At the r2SCAN meta-GGA level, hexagonal ZrCu₃(0001) [P6₃/mmc, No. 194] (film 8.4 angstroms in thickness) shows a mean distance to the nearest neighbour of 2.572 Å, a distance between the film's outermost nuclei of 6.233 Å and a shortest distance between two atoms of 2.516 Å.
At the HISS level, the (100) surface of VW8 [I4/mmm] (9.4 Å film) shows a work function of 4.07 eV.